Relaxed structures from a DFT study of one Sc atom on free-standing monolayer 1H-MoSe2 with O in place of one Se of the upper face

They can include metastable forms and reference structures, such as a clean host or a free molecule. Learned potentials proposed many of the starting structures, and made any amorphous part.

A slab (Mo27OScSe53, net moment 1 μB), relaxed in r2SCAN+rVV10:
82
Lattice="14.8664 8.5831 0 -14.8664 8.5831 0 0 0 17" pbc="T T F"
Se 0.014 0.138 6.352
Se -1.685 2.89 6.614
Se 1.688 2.927 6.567
Se 4.982 2.888 6.639
Se 0.003 5.764 6.631
Se -11.534 8.595 6.574
Se 1.648 14.258 6.608
Se -6.618 5.709 6.677
Se -3.316 5.724 6.667
Se 6.632 5.747 6.698
Se 3.326 5.762 6.658
Se -8.252 8.584 6.655
Se -4.967 8.579 6.672
Se -1.647 8.595 6.677
Se 1.659 8.613 6.69
Se 4.965 8.61 6.709
Se 8.275 8.586 6.72
Se 6.6 11.442 6.706
Se 9.907 11.429 6.693
Se -6.592 11.462 6.69
Se -3.298 11.455 6.728
Se -0.03 11.456 6.733
Se 3.27 11.458 6.716
Se 4.952 14.296 6.657
Se 11.575 8.529 6.76
Se -4.905 14.327 6.778
Se -1.655 14.3 6.769
Mo 1.621 0.977 8.147
Mo 0.056 15.52 8.08
Mo -1.505 0.965 8.215
Mo 0.009 3.827 8.247
Mo -3.293 3.817 8.326
Mo 3.311 3.827 8.283
Mo 6.605 3.822 8.335
Mo -11.594 6.703 8.265
Mo -8.279 6.681 8.322
Mo -4.967 6.669 8.329
Mo -1.652 6.674 8.316
Mo 1.655 6.682 8.317
Mo 4.96 6.687 8.347
Mo -6.621 9.538 8.329
Mo -3.317 9.507 8.338
Mo -9.927 9.554 8.281
Mo 4.938 12.417 8.35
Mo -6.608 3.817 8.351
Mo 8.258 6.683 8.387
Mo -0.002 9.53 8.36
Mo 6.617 9.545 8.374
Mo 9.921 9.545 8.355
Mo 3.301 9.55 8.367
Mo -4.965 12.387 8.388
Mo -1.663 12.363 8.432
Mo 1.609 12.417 8.374
Mo -3.25 15.199 8.498
O 0.109 0.104 9.252
Se -1.583 2.835 9.922
Se 1.634 2.818 9.885
Se 0.005 5.697 9.95
Se -11.648 8.623 9.886
Se 1.505 14.476 9.914
Se -4.935 2.872 10.006
Se 4.931 2.859 9.958
Se -6.627 5.733 9.991
Se -3.299 5.718 9.98
Se 3.294 5.707 9.973
Se 6.589 5.715 10.016
Se -9.965 5.768 9.969
Se -8.3 8.594 9.966
Se -4.981 8.564 9.99
Se -1.659 8.554 9.998
Se 1.653 8.563 10.007
Se 4.956 8.587 10.02
Se 8.283 8.601 10.038
Se -6.639 11.426 10.011
Se -3.349 11.352 10.029
Se 0.01 11.415 10.048
Se 3.287 11.476 10.019
Se 6.599 11.468 10.014
Se 9.863 5.705 10.065
Se 11.769 8.598 10.133
Se -1.961 13.972 10.459
Sc -0.735 16.121 10.648

A slab (Mo27OScSe53, net moment 1 μB), relaxed in r2SCAN+rVV10:
82
Lattice="14.8664 8.5831 0 -14.8664 8.5831 0 0 0 17" pbc="T T F"
Se -0.002 0.059 6.269
Se -1.682 2.892 6.431
Se 1.678 2.888 6.436
Se -6.632 5.723 6.509
Se -3.329 5.732 6.489
Se -0.002 5.745 6.466
Se 3.325 5.727 6.49
Se 6.63 5.718 6.511
Se -11.567 8.59 6.464
Se -8.279 8.587 6.518
Se -4.977 8.583 6.512
Se -1.671 8.577 6.502
Se 1.665 8.575 6.499
Se 4.975 8.577 6.507
Se 8.274 8.583 6.512
Se 11.56 8.59 6.457
Se -9.898 11.442 6.501
Se -6.6 11.445 6.521
Se -3.307 11.431 6.502
Se -0.004 11.389 6.484
Se 3.308 11.425 6.492
Se 6.599 11.444 6.514
Se 9.895 11.446 6.494
Se -4.927 14.305 6.511
Se -1.597 14.278 6.541
Se 1.599 14.276 6.537
Se 4.928 14.306 6.507
Mo -1.602 0.968 8.036
Mo 1.59 0.965 8.042
Mo -3.307 3.816 8.134
Mo -0.002 3.814 8.09
Mo 3.303 3.814 8.139
Mo -11.59 6.707 8.147
Mo -1.662 6.663 8.142
Mo 1.659 6.662 8.141
Mo 11.592 6.715 8.149
Mo 1.624 12.289 8.15
Mo 0.003 15.5 8.098
Mo -8.285 6.676 8.167
Mo -4.973 6.672 8.163
Mo 4.97 6.669 8.162
Mo 8.283 6.676 8.168
Mo -9.954 9.54 8.159
Mo -6.622 9.535 8.175
Mo -3.323 9.531 8.168
Mo -0.002 9.507 8.159
Mo 3.321 9.528 8.161
Mo 6.619 9.534 8.168
Mo 9.946 9.542 8.151
Mo -1.622 12.299 8.159
Mo -8.257 12.396 8.17
Mo -4.937 12.397 8.174
Mo 4.936 12.395 8.167
Mo 8.254 12.398 8.164
O -0.012 0.175 9.131
Se -1.622 2.829 9.747
Se 1.614 2.829 9.751
Se -4.941 2.863 9.808
Se 4.936 2.862 9.815
Se -6.626 5.721 9.822
Se -3.306 5.709 9.804
Se -0.002 5.696 9.779
Se 3.303 5.71 9.805
Se 6.624 5.723 9.824
Se -11.696 8.597 9.809
Se -8.297 8.586 9.822
Se -4.971 8.573 9.828
Se -1.662 8.554 9.811
Se 1.662 8.553 9.808
Se 4.969 8.573 9.823
Se 8.293 8.588 9.818
Se 11.681 8.609 9.799
Se -6.604 11.447 9.828
Se -3.299 11.43 9.836
Se 0.001 11.381 9.843
Se 3.301 11.424 9.829
Se 6.602 11.445 9.821
Se -4.916 14.323 9.813
Se -1.608 14.329 9.83
Se 1.625 14.299 9.823
Se 4.918 14.317 9.811
Sc 0.047 16.169 10.731

A slab (Mo27OScSe53, net moment 1 μB), relaxed in r2SCAN+rVV10:
82
Lattice="14.8664 8.5831 0 -14.8664 8.5831 0 0 0 17" pbc="T T F"
Se -0.017 17.154 6.318
Se -4.959 2.876 6.548
Se 1.679 2.932 6.502
Se -9.924 5.749 6.538
Se -0.012 5.722 6.55
Se 6.612 5.739 6.527
Se 9.894 5.722 6.505
Se 3.318 5.762 6.517
Se -1.666 8.577 6.54
Se 1.647 8.59 6.533
Se 4.962 8.615 6.532
Se 8.26 8.61 6.533
Se 11.548 8.607 6.497
Se -6.608 11.437 6.538
Se -3.315 11.43 6.521
Se -0.007 11.432 6.51
Se -9.884 11.451 6.527
Se 3.307 11.456 6.53
Se 6.606 11.473 6.546
Se -1.669 14.277 6.455
Se 1.65 14.287 6.47
Se -1.653 2.855 6.551
Se -6.62 5.74 6.565
Se -3.314 5.727 6.55
Se -11.603 8.629 6.552
Se -8.289 8.602 6.563
Se -4.974 8.579 6.556
Mo 1.465 1.013 8.077
Mo 11.569 6.68 8.133
Mo 13.28 9.45 8.112
Mo -0.015 15.267 8.059
Mo -6.612 3.826 8.211
Mo -3.299 3.821 8.184
Mo 0.02 3.816 8.204
Mo 6.619 3.833 8.192
Mo 3.373 3.862 8.167
Mo -8.286 6.697 8.217
Mo -4.958 6.679 8.22
Mo -1.659 6.681 8.209
Mo 1.654 6.685 8.192
Mo 4.964 6.707 8.184
Mo 8.264 6.694 8.179
Mo -6.622 9.542 8.214
Mo -3.312 9.541 8.198
Mo -0.01 9.543 8.186
Mo 9.922 9.539 8.193
Mo -9.929 9.585 8.213
Mo 3.299 9.554 8.189
Mo 6.611 9.561 8.197
Mo -4.952 12.406 8.178
Mo -1.656 12.405 8.158
Mo 1.63 12.409 8.167
Mo 4.944 12.424 8.199
Mo 3.246 15.251 8.171
O -0.053 17.012 9.195
Se 6.62 5.749 9.841
Se 9.932 5.74 9.818
Se 3.325 5.761 9.842
Se -11.76 8.629 9.818
Se 1.647 8.597 9.845
Se 4.956 8.609 9.848
Se 8.27 8.593 9.848
Se 11.621 8.557 9.809
Se -3.297 11.465 9.836
Se -0.014 11.459 9.829
Se 3.28 11.467 9.84
Se -1.626 14.348 9.779
Se 1.579 14.344 9.8
Se -4.941 2.863 9.854
Se 4.981 2.896 9.862
Se 1.72 2.986 9.899
Se -6.624 5.734 9.87
Se -3.297 5.71 9.872
Se 0 5.731 9.853
Se -9.964 5.753 9.853
Se -8.296 8.603 9.874
Se -4.961 8.593 9.868
Se -1.656 8.595 9.856
Se -6.595 11.465 9.851
Se 6.595 11.464 9.861
Se -1.55 2.732 9.968
Sc 0.362 0.988 10.682

A slab (Mo27OScSe53, net moment 1 μB), relaxed in r2SCAN+rVV10:
82
Lattice="14.8664 8.5831 0 -14.8664 8.5831 0 0 0 17" pbc="T T F"
Sc -1.734 1.001 5.991
Se -14.703 8.487 7.155
Se -1.665 3.018 7.493
Se 11.421 8.515 7.494
Se -5.014 2.894 7.617
Se 1.703 2.861 7.582
Se -11.53 8.6 7.62
Se -1.627 14.26 7.582
Se 1.653 14.267 7.62
Se -9.907 5.719 7.659
Se -6.625 5.745 7.679
Se 3.311 5.729 7.68
Se 6.6 5.722 7.686
Se -3.33 5.767 7.65
Se 0.021 5.757 7.651
Se -8.256 8.592 7.683
Se -4.965 8.599 7.696
Se -1.656 8.589 7.686
Se 1.654 8.588 7.692
Se 4.937 8.582 7.696
Se 8.207 8.582 7.65
Se -6.611 11.439 7.692
Se -3.307 11.434 7.68
Se 0.005 11.419 7.669
Se 3.297 11.436 7.684
Se 6.578 11.447 7.679
Se -9.887 11.451 7.669
Se -4.976 14.269 7.65
Mo -1.502 0.867 9.024
Mo 1.571 0.917 9.182
Mo 0.052 3.791 9.247
Mo -3.258 15.224 9.247
Mo -0.009 15.347 9.182
Mo -6.625 3.824 9.319
Mo -3.358 3.824 9.266
Mo 3.302 3.793 9.306
Mo 6.609 3.818 9.347
Mo -11.585 6.688 9.274
Mo -8.279 6.686 9.336
Mo -4.962 6.684 9.339
Mo -1.656 6.662 9.318
Mo 1.652 6.673 9.337
Mo 4.952 6.673 9.35
Mo 8.269 6.686 9.318
Mo -9.923 9.546 9.322
Mo -3.304 9.54 9.35
Mo -0.002 9.532 9.347
Mo 6.596 9.537 9.339
Mo 9.875 9.578 9.266
Mo -4.954 12.399 9.337
Mo -1.634 12.409 9.306
Mo 1.637 12.403 9.322
Mo 4.937 12.409 9.337
Mo -6.617 9.541 9.356
Mo 3.295 9.542 9.356
O -14.865 8.582 10.112
Se -1.624 2.717 10.785
Se 11.702 8.63 10.784
Se 1.609 2.764 10.91
Se -4.947 2.856 10.949
Se -11.673 8.598 10.916
Se -1.59 14.39 10.91
Se 1.583 14.392 10.916
Se 4.937 2.857 10.988
Se -9.96 5.75 10.975
Se -6.623 5.724 10.99
Se -3.301 5.682 10.969
Se -0.006 5.656 10.955
Se 3.291 5.689 10.99
Se 6.625 5.734 10.997
Se 9.964 5.759 10.955
Se -8.293 8.588 11
Se -4.958 8.583 11.009
Se -1.654 8.561 10.997
Se 1.644 8.572 11.009
Se 4.954 8.584 11.009
Se 8.294 8.6 10.97
Se -6.602 11.455 11.008
Se -3.282 11.47 10.99
Se -0.006 11.462 10.988
Se 3.282 11.47 11.001
Se 6.597 11.456 10.99

A slab (Mo27OScSe53, net moment 1 μB), relaxed in r2SCAN+rVV10:
82
Lattice="14.8664 8.5831 0 -14.8664 8.5831 0 0 0 17" pbc="T T F"
Sc 0.027 1.939 6.101
Se -0.062 16.852 6.936
Se -1.825 2.949 7.313
Se 1.838 2.982 7.349
Se 11.523 8.572 7.448
Se -3.344 5.772 7.535
Se 0.003 5.763 7.51
Se 3.349 5.779 7.549
Se -11.585 8.612 7.5
Se -9.843 11.455 7.546
Se 9.85 11.458 7.53
Se -1.652 14.23 7.492
Se 1.649 14.229 7.483
Se -4.969 14.287 7.536
Se 4.962 14.296 7.53
Se -6.627 5.738 7.571
Se 6.623 5.734 7.577
Se -8.267 8.592 7.563
Se -4.972 8.598 7.586
Se -1.664 8.601 7.561
Se 1.66 8.596 7.567
Se 4.967 8.599 7.586
Se 8.248 8.584 7.554
Se -6.595 11.445 7.582
Se -3.308 11.432 7.571
Se -0.003 11.412 7.555
Se 3.305 11.431 7.569
Se 6.594 11.447 7.573
Mo -1.527 0.892 8.934
Mo 1.488 1.013 9.008
Mo 0.048 3.764 9.063
Mo 3.262 15.241 9.134
Mo -3.275 15.258 9.132
Mo 0.008 15.318 9.053
Mo -6.622 3.823 9.222
Mo -3.338 3.829 9.154
Mo 3.35 3.836 9.171
Mo 6.625 3.826 9.234
Mo -8.288 6.687 9.218
Mo -4.97 6.682 9.229
Mo -1.669 6.678 9.189
Mo 1.661 6.674 9.197
Mo 4.975 6.69 9.237
Mo 8.282 6.685 9.22
Mo -6.625 9.542 9.241
Mo -3.307 9.539 9.239
Mo -0.003 9.526 9.228
Mo 3.305 9.54 9.24
Mo 6.621 9.547 9.237
Mo 9.931 9.544 9.171
Mo -9.94 9.553 9.191
Mo -4.941 12.406 9.229
Mo -1.639 12.389 9.208
Mo 1.633 12.39 9.204
Mo 4.943 12.411 9.221
O 0.006 0.015 9.948
Se -1.592 2.748 10.667
Se 1.631 2.804 10.738
Se -11.748 8.608 10.737
Se 11.729 8.615 10.725
Se -4.928 2.854 10.844
Se -0.008 5.63 10.783
Se -1.582 14.389 10.789
Se 1.587 14.381 10.794
Se 4.941 2.856 10.864
Se -6.632 5.731 10.882
Se -3.294 5.691 10.853
Se 3.301 5.709 10.866
Se 6.634 5.736 10.893
Se -9.978 5.759 10.852
Se 9.975 5.76 10.853
Se -8.319 8.593 10.877
Se -4.967 8.583 10.896
Se -1.653 8.556 10.881
Se 1.648 8.559 10.883
Se 4.968 8.594 10.899
Se 8.316 8.599 10.871
Se -0.001 11.446 10.88
Se -6.596 11.456 10.896
Se -3.285 11.463 10.889
Se 3.286 11.467 10.884
Se 6.6 11.462 10.888

A slab (Mo27OScSe53, net moment 1 μB), relaxed in r2SCAN+rVV10:
82
Lattice="14.8664 8.5831 0 -14.8664 8.5831 0 0 0 17" pbc="T T F"
Sc -0.001 1.941 6.088
Se -0.001 16.869 6.984
Se -1.814 2.975 7.346
Se 1.812 2.975 7.346
Se -0.001 5.776 7.513
Se -11.56 8.589 7.491
Se 11.558 8.589 7.491
Se -9.849 11.451 7.549
Se 9.847 11.451 7.549
Se -1.644 14.231 7.515
Se 1.642 14.231 7.515
Se -6.628 5.732 7.587
Se 6.625 5.732 7.587
Se -3.348 5.771 7.555
Se 3.345 5.771 7.555
Se -8.259 8.584 7.572
Se -4.971 8.596 7.599
Se -1.664 8.599 7.579
Se 1.661 8.599 7.579
Se 4.968 8.596 7.599
Se 8.257 8.584 7.572
Se -6.594 11.443 7.592
Se -3.305 11.431 7.589
Se -0.001 11.412 7.576
Se 3.303 11.431 7.589
Se 6.592 11.443 7.592
Se -4.961 14.29 7.551
Se 4.959 14.29 7.551
Mo -1.491 0.942 8.981
Mo 1.489 0.942 8.982
Mo -0.001 3.786 9.068
Mo -0.001 15.312 9.098
Mo -3.345 3.826 9.174
Mo 3.343 3.826 9.174
Mo -8.286 6.683 9.233
Mo -4.974 6.682 9.245
Mo -1.663 6.673 9.205
Mo 1.661 6.673 9.205
Mo 4.972 6.682 9.245
Mo 8.284 6.683 9.233
Mo -9.937 9.546 9.196
Mo -0.001 9.524 9.245
Mo 9.934 9.546 9.196
Mo -8.246 12.404 9.24
Mo -4.943 12.405 9.242
Mo -1.637 12.385 9.229
Mo 1.635 12.385 9.229
Mo 4.941 12.405 9.242
Mo 8.243 12.404 9.24
Mo -3.267 15.249 9.155
Mo 3.265 15.249 9.155
Mo -6.625 9.541 9.252
Mo -3.309 9.536 9.255
Mo 3.307 9.536 9.255
Mo 6.622 9.54 9.252
O -0.001 0 9.99
Se -1.607 2.772 10.708
Se 1.605 2.772 10.708
Se -11.743 8.614 10.745
Se 11.741 8.614 10.744
Se -0.001 5.634 10.801
Se -1.593 14.375 10.822
Se 1.591 14.375 10.822
Se -4.934 2.852 10.867
Se 4.932 2.852 10.867
Se -6.633 5.729 10.9
Se -3.298 5.694 10.87
Se 3.296 5.694 10.87
Se 6.631 5.729 10.9
Se 9.973 5.757 10.87
Se -8.319 8.593 10.888
Se -4.971 8.584 10.912
Se -1.653 8.553 10.896
Se 1.651 8.553 10.896
Se 4.968 8.584 10.911
Se 8.316 8.593 10.888
Se -0.001 11.44 10.902
Se -6.601 11.455 10.906
Se -3.29 11.459 10.905
Se 3.288 11.459 10.905
Se 6.599 11.455 10.906
Se 4.891 14.34 10.87

A slab (Mo27OScSe53, net moment 1 μB), relaxed in r2SCAN+rVV10:
82
Lattice="14.8664 8.5831 0 -14.8664 8.5831 0 0 0 17" pbc="T T F"
Se 0.002 16.452 5.385
Sc 0.002 0.926 7.028
Se -1.636 2.825 8.227
Se 1.636 2.827 8.228
Se -11.624 8.574 8.232
Se 11.621 8.575 8.233
Se -6.617 5.734 8.279
Se -3.306 5.725 8.276
Se -0.001 5.722 8.276
Se 3.304 5.725 8.276
Se 6.615 5.734 8.28
Se -8.279 8.593 8.278
Se -4.953 8.599 8.29
Se -1.65 8.598 8.294
Se 1.648 8.598 8.294
Se 4.95 8.599 8.29
Se 8.276 8.593 8.279
Se -9.904 11.442 8.265
Se 9.902 11.442 8.265
Se -6.596 11.453 8.282
Se -3.276 11.478 8.296
Se -0.001 11.475 8.3
Se 3.274 11.478 8.296
Se 6.594 11.453 8.282
Se -4.931 14.315 8.281
Se 4.928 14.314 8.281
Se -1.574 14.387 8.285
Se 1.573 14.388 8.285
O -0.001 17.155 8.808
Mo -6.609 3.818 9.93
Mo -3.3 3.788 9.908
Mo -0.001 3.783 9.911
Mo 3.299 3.788 9.909
Mo 6.607 3.818 9.93
Mo -11.606 6.703 9.928
Mo -8.279 6.687 9.934
Mo -4.955 6.678 9.936
Mo -1.65 6.669 9.936
Mo 1.648 6.669 9.937
Mo 4.953 6.678 9.937
Mo 8.276 6.686 9.934
Mo 11.604 6.703 9.928
Mo -13.298 9.421 9.897
Mo 13.297 9.42 9.897
Mo -9.959 9.539 9.922
Mo -6.619 9.546 9.939
Mo 6.617 9.546 9.939
Mo 9.956 9.539 9.922
Mo -3.298 9.557 9.949
Mo 3.296 9.557 9.95
Mo -4.945 12.414 9.943
Mo 4.943 12.414 9.943
Mo -0.001 9.553 9.954
Mo -1.628 12.453 9.956
Mo 1.626 12.453 9.956
Mo -0.001 15.459 9.963
Se -1.621 2.754 11.539
Se 1.619 2.755 11.54
Se -4.94 2.86 11.577
Se 4.938 2.859 11.577
Se -9.94 5.744 11.589
Se -6.617 5.729 11.588
Se -3.3 5.691 11.581
Se -0.001 5.687 11.582
Se 3.297 5.692 11.582
Se 6.614 5.729 11.588
Se 9.937 5.744 11.588
Se -11.656 8.587 11.592
Se -8.296 8.597 11.584
Se -4.961 8.59 11.595
Se -1.654 8.581 11.602
Se 1.651 8.581 11.602
Se 4.958 8.59 11.595
Se 8.293 8.597 11.585
Se 11.654 8.586 11.591
Se -6.609 11.454 11.594
Se -3.288 11.478 11.604
Se -0.001 11.472 11.615
Se 3.286 11.478 11.605
Se 6.607 11.455 11.594
Se -1.597 14.413 11.607
Se 1.594 14.413 11.607

A slab (Mo27OScSe53, net moment 1 μB), relaxed in r2SCAN+rVV10:
82
Lattice="14.8664 8.5831 0 -14.8664 8.5831 0 0 0 17" pbc="T T F"
Se 0.006 16.462 5.416
Sc 0.001 0.644 7.3
Se -6.618 5.728 8.241
Se -3.3 5.703 8.243
Se 0 5.7 8.244
Se 3.3 5.703 8.243
Se 6.618 5.728 8.241
Se -11.672 8.573 8.23
Se -8.294 8.591 8.243
Se -4.956 8.59 8.244
Se -1.65 8.585 8.244
Se 1.65 8.585 8.244
Se 4.956 8.59 8.244
Se 8.294 8.59 8.243
Se 11.672 8.572 8.229
Se -9.915 11.437 8.238
Se -6.6 11.45 8.241
Se 6.6 11.45 8.241
Se 9.915 11.437 8.238
Se -3.28 11.475 8.246
Se 0 11.468 8.244
Se 3.279 11.475 8.246
Se -4.923 14.318 8.245
Se 4.923 14.318 8.245
Se -1.587 14.396 8.237
Se 1.586 14.396 8.237
Se -1.623 2.77 8.251
Se 1.623 2.771 8.251
Mo -6.606 3.814 9.895
Mo -3.294 3.779 9.895
Mo 0 3.777 9.902
Mo 3.294 3.779 9.896
Mo 6.606 3.814 9.895
Mo -8.28 6.682 9.896
Mo -4.954 6.671 9.894
Mo -1.649 6.663 9.897
Mo 1.649 6.663 9.897
Mo 4.954 6.671 9.895
Mo 8.28 6.682 9.896
Mo -13.339 9.414 9.933
Mo 13.34 9.411 9.931
Mo -9.967 9.536 9.897
Mo -6.621 9.541 9.895
Mo 0 9.546 9.901
Mo 6.621 9.541 9.895
Mo 9.967 9.536 9.897
Mo -3.298 9.552 9.898
Mo 3.298 9.552 9.898
Mo -4.943 12.409 9.899
Mo -1.626 12.448 9.905
Mo 1.626 12.448 9.905
Mo 4.943 12.409 9.898
Mo -3.255 15.283 9.902
Mo 3.255 15.283 9.902
Mo -0.001 15.477 9.875
O 0 0.006 11.002
Se -6.615 5.727 11.549
Se -3.301 5.697 11.548
Se 3.301 5.698 11.548
Se 6.615 5.727 11.55
Se -8.29 8.592 11.548
Se -4.958 8.587 11.548
Se 4.958 8.588 11.548
Se 8.29 8.593 11.547
Se -1.616 2.794 11.566
Se 1.616 2.796 11.567
Se -4.942 2.856 11.55
Se 4.943 2.856 11.551
Se 0 5.698 11.55
Se -11.636 8.587 11.584
Se -1.652 8.582 11.553
Se 1.652 8.582 11.553
Se 11.637 8.587 11.584
Se -6.604 11.448 11.552
Se 6.604 11.448 11.552
Se -3.283 11.471 11.554
Se 0 11.466 11.558
Se 3.283 11.471 11.554
Se -4.928 14.318 11.551
Se 4.928 14.318 11.551
Se -1.578 14.395 11.558
Se 1.578 14.395 11.558

A slab (Mo27OScSe53, net moment 1 μB), relaxed in r2SCAN+rVV10:
82
Lattice="14.8664 8.5831 0 -14.8664 8.5831 0 0 0 17" pbc="T T F"
Se -1.652 3.006 6.532
Se 11.443 8.516 6.535
Se -4.965 2.869 6.59
Se -9.887 5.711 6.586
Se -6.595 5.742 6.587
Se 6.587 5.709 6.646
Se -3.308 5.79 6.597
Se 4.924 8.547 6.627
Se -11.547 8.585 6.611
Se -8.242 8.604 6.611
Se -4.939 8.635 6.626
Se -1.648 8.613 6.644
Se 1.636 8.573 6.647
Se 8.204 8.558 6.599
Se 3.298 11.423 6.611
Se 6.599 11.428 6.588
Se -6.605 11.47 6.648
Se 1.661 14.295 6.611
Se -0.103 0.063 6.71
Se 1.639 2.797 6.693
Se 4.935 2.87 6.66
Se 0.01 5.728 6.658
Se 3.282 5.676 6.673
Se -3.273 11.491 6.672
Se -0.014 11.462 6.659
Se -4.952 14.3 6.66
Se -1.601 14.352 6.692
Mo -1.958 1.137 8.126
Mo -6.62 3.826 8.235
Mo -3.307 3.886 8.24
Mo -8.243 6.678 8.25
Mo 9.853 9.509 8.242
Mo 4.964 12.387 8.25
Mo -0.022 3.817 8.306
Mo 3.278 3.774 8.344
Mo 6.599 3.814 8.312
Mo -11.524 6.656 8.255
Mo -4.961 6.713 8.263
Mo -1.66 6.701 8.292
Mo 1.648 6.673 8.319
Mo 4.939 6.655 8.31
Mo 8.238 6.675 8.295
Mo 11.555 6.698 8.308
Mo -13.169 9.423 8.317
Mo -9.89 9.525 8.286
Mo 0 9.549 8.31
Mo 3.296 9.526 8.286
Mo 6.577 9.528 8.264
Mo -6.6 9.554 8.286
Mo -3.292 9.567 8.308
Mo -4.953 12.408 8.319
Mo -1.626 12.444 8.343
Mo 1.676 12.389 8.285
Mo 0.123 15.278 8.316
O -14.301 8.258 9.618
Se -4.975 2.877 9.87
Se -9.877 5.706 9.909
Se -6.606 5.723 9.906
Se -3.333 5.763 9.928
Se -8.236 8.568 9.931
Se -4.956 8.601 9.943
Se 4.943 8.58 9.945
Se 8.215 8.595 9.931
Se 3.332 11.436 9.931
Se 6.611 11.448 9.907
Se 1.589 2.757 9.991
Se -1.712 2.952 9.966
Se -0.014 5.734 9.959
Se 3.289 5.701 9.98
Se 6.599 5.721 9.967
Se 9.898 5.734 9.96
Se -11.484 8.531 9.951
Se -1.652 8.596 9.965
Se 1.654 8.59 9.964
Se 11.464 8.596 9.967
Se -9.907 11.417 9.969
Se -6.61 11.443 9.965
Se -3.289 11.471 9.979
Se 0.029 11.458 9.968
Se 1.739 14.266 9.95
Se -1.589 14.412 9.991
Sc -0.847 0.501 10.468

A slab (Mo27OScSe53, net moment 1 μB), relaxed in r2SCAN+rVV10:
82
Lattice="14.8664 8.5831 0 -14.8664 8.5831 0 0 0 17" pbc="T T F"
Se 0.005 0.674 6.19
Se -2.05 13.919 6.5
Se -1.739 3.166 6.735
Se 1.724 3.038 6.832
Se 11.561 8.557 6.75
Se -4.987 2.896 6.893
Se -0.003 5.86 6.926
Se 8.222 8.533 6.922
Se -5.147 14.188 6.86
Se -6.607 5.735 7.022
Se 3.303 5.745 6.998
Se 6.538 5.655 7.005
Se -3.345 5.842 6.962
Se -11.585 8.434 7.05
Se -5.019 8.594 7.048
Se -1.667 8.641 7.03
Se 1.658 8.617 7.02
Se 4.949 8.558 7.004
Se -3.401 11.326 7.004
Se -9.941 11.369 7.029
Se -6.691 11.375 7.034
Se 6.607 11.411 7.004
Se 0.067 11.453 7.038
Se 5.018 14.234 7.04
Se -8.321 8.559 7.075
Se 3.302 11.463 7.106
Se 1.594 14.397 7.379
Sc -0.725 15.807 7.413
Mo -1.645 1.226 8.25
Mo 1.463 1.074 8.359
Mo -3.448 15.144 8.395
Mo -3.325 3.884 8.546
Mo -0.027 3.899 8.489
Mo 9.94 9.522 8.485
Mo -1.673 12.34 8.548
Mo 3.277 3.814 8.633
Mo 8.23 6.627 8.606
Mo -1.662 6.711 8.638
Mo 1.642 6.695 8.65
Mo 6.634 9.49 8.636
Mo -5.021 12.372 8.638
Mo 8.283 12.37 8.63
Mo -8.238 6.638 8.718
Mo -4.964 6.693 8.684
Mo 4.942 6.655 8.672
Mo -10.014 9.481 8.696
Mo -6.665 9.512 8.73
Mo -3.353 9.516 8.708
Mo 3.33 9.498 8.691
Mo 0.007 9.555 8.695
Mo -8.316 12.352 8.694
Mo 5.031 12.356 8.731
Mo 1.68 12.366 8.834
Mo 3.51 15.062 8.838
O -0.17 0.122 9.116
Mo 0.939 15.655 9.448
Se -1.42 14.522 9.836
Se 11.72 8.579 9.967
Se -1.647 2.862 10.134
Se 1.524 2.814 10.165
Se 8.361 8.559 10.223
Se 9.975 11.378 10.205
Se -4.928 14.317 10.247
Se 4.862 2.818 10.34
Se -6.552 5.665 10.337
Se -3.292 5.708 10.291
Se -0.019 5.703 10.26
Se 3.271 5.699 10.315
Se 6.604 5.705 10.319
Se -11.927 8.524 10.288
Se 5.005 8.543 10.33
Se -1.659 8.577 10.338
Se 1.652 8.566 10.341
Se 6.704 11.36 10.328
Se -3.313 11.49 10.286
Se -8.345 8.562 10.373
Se -4.99 8.572 10.38
Se 3.393 11.327 10.388
Se -6.642 11.443 10.354
Se -0.09 11.46 10.355
Se -9.709 5.613 10.471
Se 2.048 13.984 10.81

A slab (Mo27OScSe53, net moment 1 μB), relaxed in r2SCAN+rVV10:
82
Lattice="14.8664 8.5831 0 -14.8664 8.5831 0 0 0 17" pbc="T T F"
Se 1.678 3.003 6.461
Se 6.617 5.746 6.519
Se 9.9 5.717 6.525
Se 3.325 5.793 6.51
Se -11.512 8.563 6.508
Se 4.958 8.64 6.545
Se -9.872 11.447 6.508
Se -6.593 11.426 6.532
Se -3.304 11.422 6.543
Se -1.654 14.293 6.548
Se -1.642 2.791 6.647
Se -4.943 2.871 6.591
Se -9.936 5.74 6.599
Se -6.607 5.722 6.593
Se -3.298 5.696 6.592
Se -0.018 5.729 6.571
Se -14.811 8.612 6.595
Se -8.247 8.576 6.562
Se -4.951 8.555 6.57
Se -1.651 8.573 6.571
Se 1.649 8.608 6.557
Se 8.262 8.613 6.553
Se 11.571 8.592 6.573
Se 0.011 11.45 6.569
Se 3.292 11.483 6.586
Se 6.607 11.481 6.582
Se 1.608 14.331 6.599
Mo 1.774 1.127 8.07
Mo 3.368 3.877 8.144
Mo -6.604 3.82 8.25
Mo -3.287 3.799 8.242
Mo 0.047 3.82 8.223
Mo 6.627 3.83 8.175
Mo -11.601 6.705 8.247
Mo -8.266 6.689 8.241
Mo -4.947 6.664 8.247
Mo -1.652 6.676 8.243
Mo 1.662 6.693 8.201
Mo 4.974 6.719 8.181
Mo 8.257 6.685 8.188
Mo -6.601 9.534 8.216
Mo -3.306 9.528 8.219
Mo -0.002 9.543 8.224
Mo 9.904 9.534 8.234
Mo -9.903 9.555 8.196
Mo 3.299 9.56 8.222
Mo 6.607 9.561 8.218
Mo -4.958 12.393 8.19
Mo -1.669 12.378 8.209
Mo 4.947 12.417 8.249
Mo -3.33 15.238 8.197
Mo -0.085 15.269 8.244
Mo 13.235 9.404 8.278
Mo 1.633 12.422 8.251
O -0.493 16.749 9.609
Se 4.987 2.894 9.83
Se 1.763 2.997 9.839
Se 6.612 5.736 9.838
Se 3.346 5.764 9.833
Se -4.938 2.853 9.904
Se -9.933 5.749 9.897
Se -6.611 5.729 9.903
Se -3.284 5.7 9.912
Se 0.016 5.734 9.874
Se 9.888 5.71 9.851
Se 11.512 8.53 9.89
Se -11.644 8.649 9.87
Se -8.267 8.608 9.878
Se -4.954 8.583 9.886
Se -1.654 8.59 9.887
Se 1.655 8.587 9.874
Se 4.959 8.602 9.866
Se 8.244 8.577 9.87
Se -3.323 11.436 9.864
Se -0.02 11.444 9.886
Se -6.606 11.456 9.851
Se 3.291 11.458 9.898
Se 6.606 11.451 9.899
Se -1.717 14.252 9.871
Se 1.592 14.359 9.905
Se -1.459 2.69 10.053
Sc 0.518 0.811 10.539
